Simulation summary

formula, symmetry, functional, result
AgCrF6Zn, P-31c, r2SCAN+U, magnetisation 0.28 T
FePd5Au6, Immm, r2SCAN, magnetisation 0.25 T; spin polarisation at Fermi level -39 %
AmCs2F6Na, Fm-3m, r2SCAN, magnetisation 0.36 T
B2Fe8YZr, P6/mmm, r2SCAN, magnetisation 1.25 T; spin polarisation at Fermi level -12 %
FeMn2Pd5, I4/mmm, r2SCAN, magnetisation 0.49 T; spin polarisation at Fermi level 57 %
AmCr4La3O12, Pm, r2SCAN+U, magnetisation 0.30 T
Sc5Mg4Al, P4/mmm, r2SCAN, magnetisation 0.019 T; spin polarisation at Fermi level 0.0 %
AlCoNi2, I4/mmm, r2SCAN, magnetisation 0.56 T; spin polarisation at Fermi level -24 %
Co14FeGa, Cmmm, r2SCAN, magnetisation 1.90 T; spin polarisation at Fermi level -68 %
RbTl2VI6, R3, r2SCAN+U+rVV10, magnetisation 0.055 T
Co8Sc3Sn, P3m1, r2SCAN, magnetisation 0.79 T; spin polarisation at Fermi level -68 %
AgFePd4, Pmmm, r2SCAN, magnetisation 0.55 T; spin polarisation at Fermi level -48 %
EuH2IO2, P21/m, r2SCAN+rVV10, magnetisation 0.81 T; spin polarisation at Fermi level 77 %
F3Mn2O, Imma, r2SCAN+U, magnetisation 1.46 T
Ca2NiPd3, R-3m, r2SCAN, magnetisation 0.030 T; spin polarisation at Fermi level -8 %
Na2CaPuCl8, P2/m, r2SCAN+U, magnetisation 0.14 T
Cl6LiW, P1, r2SCAN+U+rVV10, magnetisation 0.031 T
WCr, Pm-3m, r2SCAN, magnetisation 0.026 T; spin polarisation at Fermi level -37 %
GaNi2V, P4/mmm, r2SCAN, magnetisation 0.54 T; spin polarisation at Fermi level 30 %
LiNa4Pa3S8, R-3m, r2SCAN, magnetisation 0.13 T; spin polarisation at Fermi level 100 %
Br9Cs3Mg2Pu, P-3m1, r2SCAN+U, magnetisation 0.14 T
IrLa6Ru2, C2/m, r2SCAN, magnetisation 0.022 T; spin polarisation at Fermi level 2 %
HfCo4Sn, F-43m, r2SCAN, magnetisation 0.85 T; spin polarisation at Fermi level -97 %
CuF11NaZr2, P-1, r2SCAN+U, magnetisation 0.056 T